Simulation summary

Task: estimate the GGA-PBEsol result for Au substituting for P in AgCu2PS4 in Pmn21 (1 in 4).
Answer: calculated width of the largest electronic gap close to EF 0.706 eV and calculated HOMO-LUMO energy gap ΔEHL 0.000 eV

Q: What does HSE give for PtIrTiMg in I-4m2 (remark: doubtful: it includes the strain energy of another functional's geometry)?
A: The formation energy is -1.0 eV/atom.